HSE06 predicts that Ni2CoNb2Si4 (P3m1) has an average DOS within approximately ±0.2 eV of the Fermi level of 0.294 states/eV per atom. PBEsol gives Al2GaB2P5 (R3m) an average electron effective mass of 0.40 m₀. DD-r2SCANH predicts that BiLiO2 (P2_1/m) has a calculated lowest direct band-gap energy E_dir of 3.933 eV. GFN1-xTB (tight binding) gives CGe8Si3 (P3m1) a mean atomic volume of 22 Å^3/atom.